{"formula": "ordered BiSbSe1.5Te1.5", "sg": "C2/m, #12", "xc": "MACE-MPA-0+D3(BJ) (machine-learned potential)", "lowest Γ-point phonon frequency excluding acoustic modes (imaginary reported as negative) [cm^-1]": 43.98}
{"formula": "antifluorite Li2O(111) slab", "case": "10.5 Å thick film", "xc": "GGA-PBEsol", "valence band maximum below the vacuum level [eV]": 3.9}
{"formula": "SrPbHfRuO6", "sg": "Pmmm, #47", "xc": "GGA-PBE", "volumetric mass density [g cm⁻³]": 8.327, "mean distance to the closest neighbouring atom [Å]": 2.175, "a-axis lattice constant [Å]": 4.066, "b lattice parameter [Å]": 5.699, "cell parameter along the c axis [Å]": 5.769, "mean interatomic distance between strontium and its 12 nearest neighbouring atoms [Å]": 2.860}
{"formula": "vanadium nickel silicide (VNiSi)", "sg": "F-43m, #216", "case": "(110) surface plane, 3.9 Å thick film", "xc": "GGA-PBE", "calculated VBM–CBM gap [eV]": 0.0}